Simulation summary

When Rb2TeO4 (space group I4/mmm) is calculated with DFT (LDA) (remark: doubtful: it includes the strain energy of another functional's geometry), the heat of formation is -1.70 eV/atom.

We ran hybrid DFT (HSE06) on In2BiSb3Te2 (space group P1) (remark: doubtful: it includes the strain energy of another functional's geometry) and found that its heat of formation is -0.12 eV/atom.

When wurtz-stannite ZnCu2SiS4 is calculated with TM (remark: doubtful: it includes the strain energy of another functional's geometry), the heat of formation is -0.53 eV/atom.

We ran DFT (LDA) on Al2Se2Te (space group I4_1md) (remark: doubtful: it includes the strain energy of another functional's geometry) and found that its heat of formation is -0.68 eV/atom.

When CdZnBe2Te4 (space group Pm) is calculated with MACE-MPA-0 (machine-learned potential), the heat of formation is -0.40 eV/atom.

When Hf2SnS2Se4 (space group C2) is calculated with HSE06+D3(BJ), the heat of formation is -1.21 eV/atom.

When GaNiMgSr (space group R3m) is calculated with MACE-MPA-0 (machine-learned potential), the heat of formation is -0.24 eV/atom.

When Be2Li2PAs (space group P-6m2) is calculated with DFT (r2SCAN), the heat of formation is -0.60 eV/atom.

When PdIrTi4 (space group P4/mmm) is calculated with DFT (r2SCAN), the heat of formation is -0.62 eV/atom.

We ran DFT (PBEsol) on ScY3Ge4 (space group Cm) and found that its heat of formation is -0.94 eV/atom.

We ran SevenNet-0+D3(BJ) (machine-learned potential) on HfHgF6 (space group R-3) (remark: doubtful: it relaxed to a cell whose proportions differ from the given one's by over 8%) and found that its heat of formation is -2.89 eV/atom.

When AlGa2BP4 (space group R3m) is calculated with DFT (PBEsol), the heat of formation is -0.27 eV/atom.

When ordered Ti0.2Hf0.8 (space group R-3m) is calculated with DFT (r2SCAN) (remark: doubtful), the heat of formation is 0.12 eV/atom.

We ran AM05 on PbAl2BaO6 (space group R-3) (remark: doubtful: it includes the strain energy of another functional's geometry) and found that its heat of formation is -2.25 eV/atom.

We ran DFT (PBEsol) on GaBr2I (space group P6_3/mmc) and found that its heat of formation is -0.41 eV/atom.

When Zn2BeCdS4 (space group P3m1) is calculated with DFT (PBEsol), the heat of formation is -0.78 eV/atom.

We ran DFT (PBEsol) on Sr4HfPbO8 (space group P2/m) and found that its heat of formation is -2.67 eV/atom.

When Ga3In4As7 (space group R3m) is calculated with DFT (r2SCAN), the heat of formation is -0.39 eV/atom.

When SnMg3Te4 (space group I-42m) is calculated with hybrid DFT (HSE06), the heat of formation is -0.75 eV/atom.

When Mg3Te2Se (space group Immm) is calculated with DFT (r2SCAN), the heat of formation is -1.12 eV/atom.

We ran DFT (r2SCAN) on Bi3Sb2Te (space group P-3m1) and found that its heat of formation is -0.01 eV/atom.

When GaIn4As4Sb (space group R3m) is calculated with hybrid DFT (HSE06), the heat of formation is -0.31 eV/atom.

When In3Sc2YN6 (space group P3m1) is calculated with PET-OMat-S (machine-learned potential), the heat of formation is -0.80 eV/atom.

We ran SevenNet-0 (machine-learned potential) on TiHf2Si6 (space group C222) and found that its heat of formation is -0.55 eV/atom.

We ran PET-OMat-S (machine-learned potential) on Be2Cd3S3Te2 (space group R3m) and found that its heat of formation is -0.49 eV/atom.

When In2VTi3Hf2C2 (space group Fmmm) is calculated with vdW-DF2, the heat of formation is -0.36 eV/atom.

When RuMgO4Cl (space group C2/m) is calculated with DFT (r2SCAN), the heat of formation is -1.33 eV/atom.

When YIn2Sc3N6 (space group P-3m1) is calculated with r2SCAN+rVV10, the heat of formation is -1.44 eV/atom.

We ran PET-OMat-S (machine-learned potential) on Cu3AuAl4 (space group P4/mmm) (remark: doubtful: it relaxed to a cell whose proportions differ from the given one's by over 8%) and found that its heat of formation is -0.18 eV/atom.

We ran SOGGA on SnCo2Zr2 (space group Cmmm) and found that its heat of formation is -0.49 eV/atom.

When Ba2NCl (space group R-3m) is calculated with DFT (r2SCAN), the heat of formation is -1.60 eV/atom.

We ran PET-OMAD-S+D3(BJ) (machine-learned potential) on TiAg4Se4 (space group I-42m) and found that its heat of formation is -0.28 eV/atom.